Simulation summary

According to hybrid DFT (HSE06), a neutral C vacancy (next to 6 V) in Zr3V2C5 (R-3m) (40-atom cell, from the pure elements) (remark: doubtful: it includes the strain energy of another functional's geometry) has a ΔE_f of -0.75 eV. According to SevenNet-l3i5 (machine-learned potential), a neutral iron-on-hafnium antisite in cubic Fe4HfMg (F-43m, no. 216) (24-atom supercell, referenced to the pure elements) has a ΔE_f of 1.51 eV. At the LAK level, a neutral bromine-on-chlorine antisite (site 4 of 6) in triclinic FrBrCl3 (P1, no. 1) (30-atom supercell, referenced to the pure elements) (remark: doubtful: it includes the strain energy of another functional's geometry) shows a ΔE_f of -0.12 eV. At the MS0 level, neutral hydrogen in an interstitial position in triclinic BiSrBS4 (P-1, no. 2) (28-atom supercell, referenced to the pure elements) (remark: doubtful: it includes the strain energy of another functional's geometry) shows a ΔE_f of 1.49 eV. According to DFT-PBEsol, a neutral vacant barium site in tetragonal Cu2BaP2 (P4/nmm, no. 129) (30-atom supercell, referenced to the pure elements) has a ΔE_f of 3.97 eV. At the DFT (r2SCAN) level, a neutral chromium-on-copper antisite in tetragonal CrCuBaAs2 (I-4m2, no. 119) (25-atom supercell, referenced to the pure elements) shows a ΔE_f of 0.07 eV. According to hybrid DFT (HSE06), a neutral As interstitial in Ga3Al3As2Sb4 (Pmm2) (24-atom cell, from the pure elements) (remark: doubtful: it includes the strain energy of another functional's geometry) has a ΔE_f of 2.53 eV. According to r²SCAN+rVV10, a neutral P-on-B antisite (next to 2 N) in B4N3P (Amm2) (64-atom cell, from the pure elements) has a ΔE_f of 6.38 eV. At the DFT (r2SCAN) level, a neutral In vacancy (site 2 of 3) in In3Al2P5 (Cm) (30-atom cell, from the pure elements) shows a ΔE_f of 4.72 eV. According to DFT (r2SCAN), a neutral vacant zinc site in rhombohedral ZnIr2Sr (R-3m, no. 166) (32-atom supercell, referenced to the pure elements) has a ΔE_f of 2.29 eV. At the DFT (LDA) level, neutral copper in an interstitial position in triclinic Ga5In3P2As6 (P1, no. 1) (32-atom supercell, referenced to the pure elements) (remark: doubtful: it includes the strain energy of another functional's geometry) shows a ΔE_f of 1.37 eV. At the PET-MAD-S 1.6 (machine-learned potential) level, a neutral platinum-on-bismuth antisite (site 1 of 2) in tetragonal Bi5PtSr8 (I-4, no. 82) (28-atom supercell, referenced to the pure elements) shows a ΔE_f of 0.92 eV. At the DFT-PBEsol level, a neutral vacant indium site (site 2 of 3) in tetragonal In8RhCa2 (P4/mmm, no. 123) (33-atom supercell, referenced to the pure elements) shows a ΔE_f of 1.04 eV. At the hybrid DFT (HSE06) level, a neutral vacant nitrogen site in a sheet of PdN2O6 (36-atom supercell, referenced to the pure elements) shows a ΔE_f of 2.10 eV. At the BEEF-vdW level, a neutral Ni interstitial in NiCuTe (F-43m) (24-atom cell, from the pure elements) (remark: doubtful: it includes the strain energy of another functional's geometry) shows a ΔE_f of 0.65 eV. According to PET-MAD-S 1.6 (machine-learned potential), a neutral Se vacancy (site 5 of 8) in SnGe7Se8 (Pm) (32-atom cell, from the pure elements) (remark: doubtful: it includes the strain energy of another functional's geometry) has a ΔE_f of 2.51 eV. According to DFT (r2SCAN), neutral copper in an interstitial position in hexagonal Sr3Ba3As4P2 (P-62m, no. 189) (36-atom supercell, referenced to the pure elements) has a ΔE_f of 1.87 eV. According to MACE-MPA-0 (machine-learned potential), a neutral vacant niobium site (site 2 of 3) in monoclinic NbTiO4 (Cm, no. 8) (36-atom supercell, referenced to the pure elements) has a ΔE_f of 1.67 eV. At the DFT (r2SCAN) level, a neutral vacant phosphorus site (site 5 of 5) in monoclinic AlGa6P5As2 (Cm, no. 8) (42-atom supercell, referenced to the pure elements) shows a ΔE_f of 4.27 eV. According to hybrid DFT (HSE06), a neutral strontium-on-lanthanum antisite in tetragonal LaSrGe4 (I-4m2, no. 119) (30-atom supercell, referenced to the pure elements) (remark: doubtful: it includes the strain energy of another functional's geometry) has a ΔE_f of 0.80 eV. At the SevenNet-l3i5 (machine-learned potential) level, a neutral vacant selenium site (next to 3 Cd and 3 Pb) in rhombohedral SnCdPb2Se4 (R-3m, no. 166) (32-atom supercell, referenced to the pure elements) shows a ΔE_f of 1.79 eV. According to r²SCAN+rVV10, a neutral vacant tellurium site (site 1 of 3) in monoclinic Ga8Te3Se4S (Pm, no. 6) (32-atom supercell, referenced to the pure elements) has a ΔE_f of 2.58 eV. At the MACE-MPA-0 (machine-learned potential) level, a neutral vacant magnesium site in a sheet of Sn3MgO4 (32-atom supercell, referenced to the pure elements) shows a ΔE_f of 3.89 eV. At the PET-OMat-S (machine-learned potential) level, a neutral tellurium-on-lead antisite (site 1 of 4) in triclinic Pb8S4Se3Te (P-1, no. 2) (32-atom supercell, referenced to the pure elements) shows a ΔE_f of 1.89 eV. At the DFT-PBEsol level, a neutral Ti vacancy (next to 2 Au, 4 Nb and 2 Ti) in Ti5Nb2Au (I4/mmm) (32-atom cell, from the pure elements) shows a ΔE_f of 1.95 eV. According to DFT-PBEsol, a neutral In interstitial in Au14ZnIn (P4/mmm) (32-atom cell, from the pure elements) (remark: doubtful: the cell, or its vacuum, may be too small for this result) has a ΔE_f of 2.84 eV. At the SevenNet-l3i5 (machine-learned potential) level, a neutral vacant zirconium site in rhombohedral Nb5ZrN6 (R32, no. 155) (48-atom supercell, referenced to the pure elements) shows a ΔE_f of 3.49 eV. At the hybrid DFT (HSE06) level, a neutral Al-on-Ga antisite (site 2 of 4) in In3Ga4AlN8 (Pm) (32-atom cell, from the pure elements) (remark: doubtful: it includes the strain energy of another functional's geometry) shows a ΔE_f of -1.67 eV. At the DFT-PBEsol level, a neutral Mg vacancy (site 5 of 5) in CaMg14Hf (P4/mmm) (32-atom cell, from the pure elements) shows a ΔE_f of 1.07 eV. At the DFT-PBEsol level, a neutral Ni vacancy in ScNi4Cu (F-43m) (24-atom cell, from the pure elements) (remark: doubtful) shows a ΔE_f of 1.62 eV. At the DFT (r2SCAN) level, a neutral vacant scandium site (next to 1 Ga, 7 Ru and 6 Sc) in rhombohedral GaRu3Sc4 (R-3m, no. 166) (32-atom supercell, referenced to the pure elements) (remark: doubtful) shows a ΔE_f of 2.47 eV. According to hybrid DFT (HSE06), a neutral tin interstitial in monoclinic Sn2In2Cu (C2/c, no. 15) (30-atom supercell, referenced to the pure elements) (remark: doubtful: it includes the strain energy of another functional's geometry) has a ΔE_f of 1.42 eV.